First-principles data

In3GaN4 [P3m1]; PET-OMat-S (machine-learned potential); volume: 15 A^3/atom
cadmium copper phosphide Cd3Cu3P4 [P-42m, #111], pressurized to 8 GPa; LDA; volume: 17 A^3/atom